ZnO [F-43m] by r²SCAN+rVV10, for one domain at 0 K -> absolute c-axis piezoelectric strain coefficient d33 0.0 pC/N
CaHo2ZrN4 [Fmm2] by r²SCAN, for one domain at 0 K -> absolute c-axis piezoelectric strain coefficient d33 9.1 pC/N
Hf3Ni3Sb4 [I-43d] by r²SCAN, for one domain at 0 K -> absolute c-axis piezoelectric strain coefficient d33 0.0 pC/N
Bi2FeGaO6 [R3] by r²SCAN+U, for one domain at 0 K -> absolute c-axis piezoelectric strain coefficient d33 17.8 pC/N
CaZrO3 [R3c] by r²SCAN, for one domain at 0 K -> absolute c-axis piezoelectric strain coefficient d33 12.0 pC/N
Cd3BeSe4 [I-42m] by r²SCAN, for one domain at 0 K -> absolute c-axis piezoelectric strain coefficient d33 0.0 pC/N
Ba3Lu4O9 [R3] by r²SCAN, for one domain at 0 K -> absolute c-axis piezoelectric strain coefficient d33 2.4 pC/N
MgMnCr4O8 [F-43m] by r²SCAN+U, for one domain at 0 K -> absolute c-axis piezoelectric strain coefficient d33 0.0 pC/N
YPtSb [F-43m] by r²SCAN, for one domain at 0 K -> absolute c-axis piezoelectric strain coefficient d33 0.0 pC/N
K2ZnSi2O6 [C222_1] by r²SCAN, for one domain at 0 K -> absolute c-axis piezoelectric strain coefficient d33 0.0 pC/N
CuAlTe2 [I-42d] by r²SCAN, for one domain at 0 K -> absolute c-axis piezoelectric strain coefficient d33 0.0 pC/N
AgAlGeO4 [R3c] by r²SCAN, for one domain at 0 K -> absolute c-axis piezoelectric strain coefficient d33 5.8 pC/N
MgCd2Se2S [Cmc2_1] by r²SCAN, for one domain at 0 K -> absolute c-axis piezoelectric strain coefficient d33 7.9 pC/N
Y3GaO6 [Cmc21] by r²SCAN+rVV10, for one domain at 0 K -> absolute c-axis piezoelectric strain coefficient d33 0.8 pC/N
ScGaO3 [P6_3cm] by r²SCAN, for one domain at 0 K -> absolute c-axis piezoelectric strain coefficient d33 2.5 pC/N
InCrTeO6 [P321] by r²SCAN, for one domain at 0 K -> absolute c-axis piezoelectric strain coefficient d33 0.0 pC/N
Ba4Lu6O13 [Iba2] by r²SCAN, for one domain at 0 K -> absolute c-axis piezoelectric strain coefficient d33 0.4 pC/N
Al5Sb3Te3 [Pmm2] by r²SCAN, for one domain at 0 K -> absolute c-axis piezoelectric strain coefficient d33 0.1 pC/N
Li2CoSiO4 [Pna21] by r²SCAN+U, for one domain at 0 K -> absolute c-axis piezoelectric strain coefficient d33 8.2 pC/N
Na3PO4 [Pmn2_1] by r²SCAN, for one domain at 0 K -> absolute c-axis piezoelectric strain coefficient d33 12.8 pC/N
chalcopyrite AgAlTe2 by r²SCAN+rVV10, for one domain at 0 K -> absolute c-axis piezoelectric strain coefficient d33 0.0 pC/N
wurtzite MgSe by r²SCAN+rVV10, for one domain at 0 K -> absolute c-axis piezoelectric strain coefficient d33 11.1 pC/N
stannite Cu2ZnSiTe4 [I-42m] by r²SCAN+rVV10, for one domain at 0 K -> absolute c-axis piezoelectric strain coefficient d33 0.0 pC/N
sphalerite ZnTe by r²SCAN, for one domain at 0 K -> absolute c-axis piezoelectric strain coefficient d33 0.0 pC/N
βII-Li2ZnSiO4 by r²SCAN+U, for one domain at 0 K -> absolute c-axis piezoelectric strain coefficient d33 6.6 pC/N
chalcopyrite ZnSnAs2 [I-42d] by r²SCAN, for one domain at 0 K -> absolute c-axis piezoelectric strain coefficient d33 0.0 pC/N
ordered Mg0.75Zn0.25Te [P-43m] by r²SCAN+rVV10, for one domain at 0 K -> absolute c-axis piezoelectric strain coefficient d33 0.0 pC/N
Li4Ni3Ti5O16 [Cm] by r²SCAN+U, for one domain at 0 K -> absolute c-axis piezoelectric strain coefficient d33 4.8 pC/N
BaZnF4 [Cmc2_1] by r²SCAN+rVV10, for one domain at 0 K -> absolute c-axis piezoelectric strain coefficient d33 10.8 pC/N
R-phase BiFeO3 by r²SCAN+U, for one domain at 0 K -> absolute c-axis piezoelectric strain coefficient d33 17.1 pC/N
LN-type ZnSnO3 by PBEsol, for one domain at 0 K -> absolute c-axis piezoelectric strain coefficient d33 0.5 pC/N
chalcopyrite ZnSiAs2 by r²SCAN+rVV10, for one domain at 0 K -> absolute c-axis piezoelectric strain coefficient d33 0.0 pC/N